WReSe2S2, 2D sheet / GGA-PBEsol (remark: doubtful: the cell and its end members may not have kept one structure) / mixing energy relative to isostructural WReS4 and WReSe4 sheets: -3.145 meV atom⁻¹